Calculated properties

Compound; Space group; Case; Functional; Remark; Result
CaPbCl4; P4/nmm; -; rev-vdW-DF2; -; direction-averaged hole mass mh (harmonic mean) 1.843 m0
AlLuO₆Sc₂; R3, no. 146; -; r2SCAN; -; direction-averaged hole mass mh (harmonic mean) 1.998 m0
HfO₈Ti₂V; Pm, no. 6; -; BLYP; doubtful: the gap is so narrow that the bands may be inverted; direction-averaged hole mass mh (harmonic mean) 3.800 m0
Ca₂Cl₆CsRb; P4/mmm, no. 123; -; PBEsol; doubtful; direction-averaged hole mass mh (harmonic mean) 1.754 m0
Cd₂Cl₆Zn; P3̄m1, no. 164; +4.5% strain along the [112̄0] axis, no transverse cell relaxation; PBE+D3(BJ); doubtful; direction-averaged hole mass mh (harmonic mean) 1.570 m0
Ca4Al6O13; I-43m; -3% biaxial strain in the (001) plane, other dimensions held; PBE; -; "direction-averaged hole mass mh (harmonic mean) 3.972 m0; mean in-plane stress σ∥ (positive = tensile) -6.918 GPa"
GeHfO₄; Pmn2₁, no. 31; with the lattice vectors of HfTiO₄; PBEsol; -; direction-averaged hole mass mh (harmonic mean) 3.284 m0
ScGe2SbTe5; P3m1; +1.5% biaxial strain in the (0001) plane; rev-vdW-DF2; -; "direction-averaged hole mass mh (harmonic mean) 0.131 m0; strain-induced change in total energy 3.145 meV atom⁻¹; mean in-plane stress σ∥ (positive = tensile) 1.163 GPa"
K4Na4SiGe3As8; C2; -3.6% biaxial strain in the (001) plane; PBE; doubtful; direction-averaged hole mass mh (harmonic mean) 1.150 m0
C₂SiTi; P6₃mc, no. 186; -; vdW-DF-cx; doubtful; direction-averaged hole mass mh (harmonic mean) 1.563 m0
GeS₄Sn; P3̄m1, no. 164; -; rVV10; doubtful; direction-averaged hole mass mh (harmonic mean) 0.782 m0
tetragonal K2SnCl6; P4/mnc; +1.5% uniaxial strain along [001]; PBE; doubtful; direction-averaged hole mass mh (harmonic mean) 1.904 m0